pyrite-type SnO2 (Pa-3), (100) surface, ending in O over Sn
functional: r2SCAN
surface energy: 1.8 J/m2